DFT (r2SCAN) run on wurtzite ZnS with Cd on 50% of the cation sites, stress-free, one quasi-random Zn24Cd24S48 cell, uniform polarization reversal through the layered hexagonal structure (remark: not checked against measurements) finished: polarization reversal barrier = 261.5 meV per formula unit, total energy change on polarization reversal with the dopant configuration frozen = 0.3 meV per formula unit, half the switched polarization along c = 57.6 μC cm⁻²
HSE06 on r2SCAN+rVV10 geometries run on polar orthorhombic (Pca21) ZrO2 with Ti on 12.5% of the cation sites, (111) film at 0% biaxial strain, one quasi-random Zr28Ti4O64 cell, uniform polarization reversal with the polar and spacer layers swapping roles (remark: not checked against measurements) finished: polarization reversal barrier = 26.1 meV per formula unit